compound	system	theory	remark	thermodynamic threshold (T = 0 K) [eV]
gas-phase dissociative ionization e⁻ + YHEt2 → YHEt + C2H5⁺ + 2 e⁻	-	ωB97M-V//ωB97X-D3(BJ)	not checked against measurements	10.90
dipolar dissociation (DD) channel e⁻ + C2H5F → H⁻ + [CH3CHF]⁺ + e⁻ (gas phase)	parent molecule: fluoroethane	r²SCAN-D4//ωB97X-D3(BJ)	not checked against measurements	11.22